r2SCAN+rVV10 predicts that MgTiO₃(0001) (ilmenite type) covered by Ta(110) has an equilibrium interfacial distance d_0 of 1.52 Å.

r2SCAN+rVV10 predicts that HfO₂(110) (polar orthorhombic hafnia structure) covered by Bi(0001) has an equilibrium interfacial distance d_0 of 2.35 Å.

r2SCAN+rVV10 gives Zn(0001) on HfO2(101) (tetragonal zirconia structure) an equilibrium interfacial distance d_0 of 2.39 Å.

r2SCAN+rVV10 predicts that NaCl(110) (rock salt type) covered by Ti(0001) has an equilibrium interfacial distance d_0 of 2.01 Å.

r2SCAN+rVV10 gives Sr₂TiO₄(001) (K2NiF4 type) covered by Ni(111) an equilibrium interfacial distance d_0 of 2.40 Å.

r2SCAN+rVV10 predicts that BaF₂(111) (fluorite type) covered by Nb(110) has an equilibrium interfacial distance d_0 of 2.30 Å.

r2SCAN+rVV10 gives Ru(0001) on SiO2(0001) (quartz structure) an equilibrium interfacial distance d_0 of 3.38 Å.

r2SCAN+rVV10 gives BaO(110) (rock salt type) covered by Pt(111) an equilibrium interfacial distance d_0 of 2.39 Å.

r2SCAN+rVV10 gives Pd(111) on ZrO2(001) (tetragonal zirconia structure) an equilibrium interfacial distance d_0 of 1.94 Å.

r2SCAN+rVV10 predicts that Cr(110) on Y2O3(110) (bixbyite structure) has an equilibrium interfacial distance d_0 of 1.49 Å.

r2SCAN+rVV10 predicts that Rh(111) on CaMoO4(112) (scheelite structure) has an equilibrium interfacial distance d_0 of 1.54 Å.

r2SCAN+rVV10 predicts that TiAl(101) on CaO(001) (rock salt structure) has an equilibrium interfacial distance d_0 of 2.43 Å.

r2SCAN+rVV10 gives SnO₂(110) (rutile type) covered by Re(0001) an equilibrium interfacial distance d_0 of 1.80 Å.

r2SCAN+rVV10 gives SiO₂(001) (α-cristobalite structure) covered by Ag(111) an equilibrium interfacial distance d_0 of 1.87 Å.

r2SCAN+rVV10 predicts that MgF₂(100) (rutile type) covered by Ag(111) has an equilibrium interfacial distance d_0 of 2.68 Å.

r2SCAN+rVV10 gives HfSiO₄(101) (zircon type) covered by Zn(0001) an equilibrium interfacial distance d_0 of 2.41 Å.